DFT results

ordered Sn0.1Ge0.9 (Cm)
functional: PET-OMAD-S (machine-learned potential)
formation energy: 0.0 eV per atom

Ag5In (Pmm2)
functional: PET-OMat-S (machine-learned potential)
formation energy: 0.0 eV per atom